At the DFT (LDA) level, a (001)-oriented SrTiO3/SrZrO3 perovskite superlattice (1/3 cation-layer sequence, fully relaxed, Pc symmetry, pseudocubic axes ordered a ≤ b) (remark: not checked against measurements; omits the quantum motion that keeps real SrTiO3 non-polar) shows a mean Ti polar displacement ⟨u_a⟩ of 0.148 Å, a site-averaged Ti polar displacement δ_b of 0.148 Å and a site-averaged Ti polar displacement δ_c of 0.005 Å. At the r2SCAN+rVV10 level, TiO2 (anatase, 16 f.u.) with Ti partially replaced by 1 Y and 1 V (most stable configuration found, fully relaxed cell, P1 symmetry, ideal anatase axes with a ≤ b) (remark: not checked against measurements; includes local shifts around the defects) shows a mean Ti polar displacement ⟨u_a⟩ of 0.003 Å, a site-averaged Ti polar displacement δ_b of 0.014 Å and a site-averaged Ti polar displacement δ_c of 0.033 Å. According to DFT (LDA), rutile TiO2 with 2 Sc_Ti and 1 V_O per 24-f.u. cell (lowest-energy configuration found, relaxed to zero stress, space group P1, parent rutile axes with a ≤ b) (remark: not checked against measurements; undoped rutile TiO2 comes out much too soft; includes local shifts around the defects) has a mean Ti polar displacement ⟨u_a⟩ of 0.001 Å, a site-averaged Ti polar displacement δ_b of 0.007 Å and a site-averaged Ti polar displacement δ_c of 0.002 Å. According to DFT-PBEsol, rutile TiO2 with 3 Sb for Ti and 1 Li for Ti in 16 formula units (lowest arrangement found, stress-free, space group C2, the ideal rutile cell's axes a ≤ b) (remark: not checked against measurements; the rutile cell can't hold a distortion that may lower it; its symmetry isn't settled; undoped rutile TiO2 comes out much too soft; includes local shifts around the defects) has a mean Ti polar displacement ⟨u_a⟩ of 0.000 Å, a site-averaged Ti polar displacement δ_b of 0.000 Å, a site-averaged Ti polar displacement δ_c of 0.002 Å and an ionic polarization calculated from formal charges of 0.3 μC cm⁻². At the DFT-PBEsol level, Pb-doped Sr4Ti3O10 (Ruddlesden-Popper phase, 2 Sr replaced per 2 formula units) (lowest-energy ordering found, stress-free, space group P1, RP reference cell with a ≤ b) (remark: not checked against measurements; functionals disagree on whether it's polar; includes local shifts around the defects) shows a mean Ti polar displacement ⟨u_a⟩ of 0.000 Å, a site-averaged Ti polar displacement δ_b of 0.011 Å and a site-averaged Ti polar displacement δ_c of 0.000 Å. At the DFT-PBEsol level, anatase TiO2 co-doped with 1 In substituting for Ti and 1 interstitial H per 16 formula units (lowest-energy config. found, stress = 0, SG Pm, ideal anatase axes a ≤ b) (remark: not checked against measurements; includes local shifts around the defects) shows a mean Ti polar displacement ⟨u_a⟩ of 0.018 Å, a site-averaged Ti polar displacement δ_b of 0.000 Å and a site-averaged Ti polar displacement δ_c of 0.000 Å. According to DFT (LDA), anatase TiO2 with 1 Zn for Ti and 2 Sb for Ti in 16 formula units (lowest arrangement found, stress-free, space group C2, the ideal anatase cell's axes a ≤ b) (remark: not checked against measurements; includes local shifts around the defects) has a mean Ti polar displacement ⟨u_a⟩ of 0.010 Å, a site-averaged Ti polar displacement δ_b of 0.010 Å, a site-averaged Ti polar displacement δ_c of 0.000 Å and an ionic polarization calculated from formal charges of 1.7 μC cm⁻².